Computed values

Compound & Symmetry & Method & V/N [Å3/atom] \\
\hline
Pd3CuAg2 & P-3m1 & r2SCAN meta-GGA & 15.2 \\